Calculated properties

KIn2ClBr2 [I4/mmm], neutral V_Br, 30-site supercell, all Δμ = 0 relative to the elemental phases / r²SCAN / ΔE_f 3.02 eV
LaTiO3 [P-1], neutral La vacancy, 30-atom cell, from the pure elements / HSE06 (remark: doubtful: it includes the strain energy of another functional's geometry) / ΔE_f 4.31 eV
Ti2Ir2In [P4/mbm], neutral V_Ti, 30-site supercell, all Δμ = 0 relative to the elemental phases / r²SCAN / ΔE_f 3.86 eV
In3Ga5As8 [P1], neutral In vacancy (site 3 of 3), 32-atom cell, from the pure elements / HSE06 (remark: doubtful: it includes the strain energy of another functional's geometry) / ΔE_f 4.06 eV